First-principles data

compound  space group  system  method  remark  result
monoclinic AgGe2BO6  C2/c, #15  free holes  r²SCAN + SOC  The holes are so heavy that they may hop rather than move in bands, which the calculation assumes  S (900 K, doping 1e+18 cm⁻³) 851 μV K⁻¹; S (900 K, doping 1e+19 cm⁻³) 652 μV K⁻¹; S (900 K, doping 1e+20 cm⁻³) 454 μV K⁻¹; S (900 K, doping 1e+21 cm⁻³) 252 μV K⁻¹
monoclinic Ga2TiO5  C2/c, #15  conduction-band electrons  r²SCAN + SOC  -  S (900 K, doping 1e+18 cm⁻³) -729 μV K⁻¹; S (900 K, doping 1e+19 cm⁻³) -531 μV K⁻¹; S (900 K, doping 1e+20 cm⁻³) -332 μV K⁻¹; S (900 K, doping 1e+21 cm⁻³) -137 μV K⁻¹
half-Heusler LuNiSb  F-43m  holes  r²SCAN + SOC  The undoped crystal's own electrons and holes change the coefficient by 10 μV/K or more up to 10¹⁸ per cm³ at 300 K, up to 10¹⁹ at 600 K and up to 10²⁰ at 900 K, and the second set's often at heavier doping and lower temperature too. Those values hang on the gap, and on giving electrons and holes the same relaxation time. HSE06 gives these bands a gap of 0.31 eV  S (900 K, doping 1e+18 cm⁻³) 39 μV K⁻¹; S (900 K, doping 1e+19 cm⁻³) 76 μV K⁻¹; S (900 K, doping 1e+20 cm⁻³) 194 μV K⁻¹; S (900 K, doping 1e+21 cm⁻³) 84 μV K⁻¹
Zn4P6N12Se  I-43m  holes  HSE06 + SOC  -  S (900 K, doping 1e+18 cm⁻³) 884 μV K⁻¹; S (900 K, doping 1e+19 cm⁻³) 686 μV K⁻¹; S (900 K, doping 1e+20 cm⁻³) 488 μV K⁻¹; S (900 K, doping 1e+21 cm⁻³) 290 μV K⁻¹
Cd3SiO5  P4/nmm  electrons  HSE06 + SOC  -  S (900 K, doping 1e+18 cm⁻³) -480 μV K⁻¹; S (900 K, doping 1e+19 cm⁻³) -286 μV K⁻¹; S (900 K, doping 1e+20 cm⁻³) -116 μV K⁻¹
α′-digallium trisulfide  Cc, #9  conduction-band electrons  r²SCAN + SOC  -  S (900 K, doping 1e+18 cm⁻³) -536 μV K⁻¹; S (900 K, doping 1e+19 cm⁻³) -344 μV K⁻¹; S (900 K, doping 1e+20 cm⁻³) -195 μV K⁻¹; S (900 K, doping 1e+21 cm⁻³) -97 μV K⁻¹
tetragonal CaCu2P2  I4/mmm, #139  free holes  r²SCAN + SOC  The undoped crystal's own electrons and holes change the coefficient by 10 μV/K or more up to 10²¹ per cm³ at 300 K, up to 10²¹ at 600 K and up to 10²¹ at 900 K, and the second set's often at heavier doping and lower temperature too. Those values, of which some even have their sign reversed, hang on the overlap, and on giving electrons and holes the same relaxation time. r2SCAN can close a real gap  S (900 K, doping 1e+18 cm⁻³) -25 μV K⁻¹; S (900 K, doping 1e+19 cm⁻³) -25 μV K⁻¹; S (900 K, doping 1e+20 cm⁻³) -23 μV K⁻¹; S (900 K, doping 1e+21 cm⁻³) -7 μV K⁻¹
monoclinic Ba2Pt3O8  C2/m, #12  conduction-band electrons  r²SCAN + SOC  The undoped crystal's own electrons and holes change the coefficient by 10 μV/K or more up to 10¹⁸ per cm³ at 900 K, and the second set's often at heavier doping and lower temperature too. Those values hang on the gap, and on giving electrons and holes the same relaxation time. r2SCAN usually makes a gap too narrow. HSE06 gives these bands a gap of 2.56 eV  S (900 K, doping 1e+18 cm⁻³) -333 μV K⁻¹; S (900 K, doping 1e+19 cm⁻³) -580 μV K⁻¹; S (900 K, doping 1e+20 cm⁻³) -390 μV K⁻¹; S (900 K, doping 1e+21 cm⁻³) -190 μV K⁻¹
monoclinic Y2MgPtO6  P21/c, #14  conduction-band electrons  r²SCAN + SOC  -  S (900 K, doping 1e+18 cm⁻³) -808 μV K⁻¹; S (900 K, doping 1e+19 cm⁻³) -609 μV K⁻¹; S (900 K, doping 1e+20 cm⁻³) -411 μV K⁻¹; S (900 K, doping 1e+21 cm⁻³) -214 μV K⁻¹
α-cristobalite GeO2  P41212  electrons  r²SCAN + SOC  -  S (900 K, doping 1e+18 cm⁻³) -535 μV K⁻¹; S (900 K, doping 1e+19 cm⁻³) -338 μV K⁻¹; S (900 K, doping 1e+20 cm⁻³) -156 μV K⁻¹
hexagonal BaGa(BO3)F2  P63/m, #176  free holes  r²SCAN + SOC  -  S (900 K, doping 1e+18 cm⁻³) 845 μV K⁻¹; S (900 K, doping 1e+19 cm⁻³) 647 μV K⁻¹; S (900 K, doping 1e+20 cm⁻³) 448 μV K⁻¹; S (900 K, doping 1e+21 cm⁻³) 248 μV K⁻¹
cubic PtIn6Ga2O8  Fm-3m, #225  free holes  HSE06 + SOC  -  S (900 K, doping 1e+18 cm⁻³) 809 μV K⁻¹; S (900 K, doping 1e+19 cm⁻³) 624 μV K⁻¹; S (900 K, doping 1e+20 cm⁻³) 425 μV K⁻¹; S (900 K, doping 1e+21 cm⁻³) 223 μV K⁻¹
tetragonal Zr2Pd2InBi  I-42d, #122  free holes  HSE06 + SOC  -  S (900 K, doping 1e+18 cm⁻³) -120 μV K⁻¹; S (900 K, doping 1e+19 cm⁻³) 120 μV K⁻¹; S (900 K, doping 1e+20 cm⁻³) 317 μV K⁻¹; S (900 K, doping 1e+21 cm⁻³) 149 μV K⁻¹
orthorhombic Cs2PdSb2  Cmcm, #63  free holes  r²SCAN + SOC  The undoped crystal's own electrons and holes change the coefficient by 10 μV/K or more up to 10¹⁹ per cm³ at 900 K, and the second set's often at heavier doping and lower temperature too. Those values, of which some even have their sign reversed, hang on the gap, and on giving electrons and holes the same relaxation time. HSE06 gives these bands a gap of 1.23 eV  S (900 K, doping 1e+18 cm⁻³) -219 μV K⁻¹; S (900 K, doping 1e+19 cm⁻³) 460 μV K⁻¹; S (900 K, doping 1e+20 cm⁻³) 383 μV K⁻¹; S (900 K, doping 1e+21 cm⁻³) 192 μV K⁻¹
orthorhombic Cu2SiSe3  Cmc21, #36  conduction-band electrons  r²SCAN + SOC  The undoped crystal's own electrons and holes change the coefficient by 10 μV/K or more up to 10¹⁸ per cm³ at 900 K, and the second set's often at heavier doping and lower temperature too. Those values hang on the gap, and on giving electrons and holes the same relaxation time. r2SCAN usually makes a gap too narrow. HSE06 gives these bands a gap of 1.68 eV  S (900 K, doping 1e+18 cm⁻³) -539 μV K⁻¹; S (900 K, doping 1e+19 cm⁻³) -425 μV K⁻¹; S (900 K, doping 1e+20 cm⁻³) -252 μV K⁻¹; S (900 K, doping 1e+21 cm⁻³) -105 μV K⁻¹
orthorhombic Ca2GeSe3  Immm, #71  free holes  HSE06 + SOC  -  S (900 K, doping 1e+18 cm⁻³) 722 μV K⁻¹; S (900 K, doping 1e+19 cm⁻³) 523 μV K⁻¹; S (900 K, doping 1e+20 cm⁻³) 324 μV K⁻¹; S (900 K, doping 1e+21 cm⁻³) 118 μV K⁻¹